DFT results

When a C atom (in CO; bonded to O, and to Co of the surface) of reacted COS (split into CO (on Co) and S (on Co and Si)) on bare CoSi2(111), ending in a Si-Co-Si trilayer (coverage 0.91 per nm²) is calculated with r²SCAN ΔSCF on r²SCAN+rVV10 geometries (remark: not checked against measurements; other products may be lower), the XPS chemical shift of C 1s vs. C bonded to O and S in the free COS molecule, corrected by adding the adsorbate-free surface's work function is -4.10 eV, the initial-state part of the C 1s shift (relative to C bonded to O and S in gaseous COS, after adding the adsorbate-free surface's work function) is -0.30 eV and the final-state (screening) part of the C 1s shift (relative to C bonded to O and S in gaseous COS, after adding the adsorbate-free surface's work function) is -3.80 eV.
When Cl₂ on the (101) surface of α-cristobalite SiO₂ carrying 4.9 Si–CH₃ groups per nm² (molecular adsorbate, areal density 0.61 nm⁻²) is calculated with r²SCAN+rVV10 (remark: at best metastable, as a reacted form is lower in r2SCAN+rVV10), the shortest adsorbate-surface Cl(ads)···O(surf) contact (non-bonded) is 2.69 Å and the largest change in chlorine-chlorine bond length on adsorption is 0.016 Å.
We ran r²SCAN+rVV10 on a monolayer of NbOBr₂ isostructural with NbOI₂ (biaxial strain of -2%, optimized from a polar starting geometry) (remark: not checked against measurements; it has no polar well) and found that its Nb-O distance (Nb with 6 neighbors) is 1.90 Å, its shortest Nb–Br interatomic distance for Nb with 6 neighbours is 2.58 Å and its max d(Nb-Br) for CN(Nb) = 6 is 2.67 Å.
We ran DD-r²SCAN on the H interstitial in wurtzite gallium nitride in P6₃mc, No. 186 (lowest formation energy configuration for each q) (remark: not checked against measurements) and found that its lowest principal value of the defect elastic dipole, q = +1, Fermi energy at the valence-band maximum (expansion positive) is 8.4 eV, its intermediate principal value of the force dipole tensor (elastic dipole, positive for dilation of the crystal) in the +1 charge state, E_F at the valence band top is 8.4 eV and its P_max(q = +1, E_F = E_VBM), largest eigenvalue of the elastic dipole tensor (positive = expansion) is 9.6 eV.
When the gas-phase dissociation RuClBr → RuCl + Br is calculated with B2GP-PLYP-D3(BJ)//ωB97X-D3(BJ) (remark: not checked against measurements; includes a large, rough spin-orbit shift), the bond dissociation energy at 0 K is 3.39 eV.
When an In monovacancy in cubic indium oxide (In site with 6 O ligands, mean bond length 2.19 Å, net spin moment 2 μB when the charge is +1 and 1 μB when it is 0) is calculated with HSE06 (remark: the same atoms are lower as another defect; the carrier changes its orbital on the way; the host also self-traps holes; from an extrapolated curve; such barriers missed their lab check, and real ones can be far lower), the classical hole trapping barrier from configuration-coordinate potential energy curves, defect charge 0 before capture is 0.00 eV.
When the gas-phase reaction Ca(triaz)2 → Ca(triaz) + triaz (triaz: 1,3-diisopropyltriazenido) is calculated with r²SCAN-D4//PBE0-D3(BJ) (remark: not checked against measurements), the bond-breaking enthalpy at 298 K is 393.8 kJ mol⁻¹.
We ran B2GP-PLYP-D3(BJ)//ωB97X-D3(BJ) on the gas-phase ion-pair process e⁻ + Y(SiH₃)₃ → Y(SiH₃)₂⁺ + SiH₃⁻ + e⁻ (remark: not checked against measurements; a ground state's spin is unsure) and found that its E_th (thermochemical, 0 K) is 7.28 eV.